Simulation summary

harmonic transition-state theory on rev-vdW-DF2 predicts that the surface reaction H2O* → OH* + H* over Ru(0001) at a chd coverage of 1.9 per nm² (1.59 nm² cell, chd: 1,3-cyclohexadiene) (remark: this method missed its lab check on clean surfaces' barriers; any barrier to entering the layer is left out) has a log10 of the reaction probability per collision from the gas (300 °C, if the layer doesn't block it) of -2.2.